DFT results

PET-MAD-S 1.6 (machine-learned potential) run on K2HSCl (P21/m) (remark: without LO-TO splitting) finished: ω_max(Γ) = 2632 cm⁻¹
hybrid DFT (HSE06) run on ordered AlW0.5Mo0.5 (P4mm) (remark: without LO-TO splitting) finished: ω_max(Γ) = 373 cm⁻¹
DFT (r2SCAN) run on ordered Cd0.5Hg0.5Se (Cm), under biaxial strain of +1.5% in the (001) plane, other dimensions fixed (remark: without LO-TO splitting) finished: ω_max(Γ) = 172 cm⁻¹
hybrid DFT (HSE06) run on V3N (P6322), constrained to the Fe3N lattice (remark: without LO-TO splitting) finished: ω_max(Γ) = 692 cm⁻¹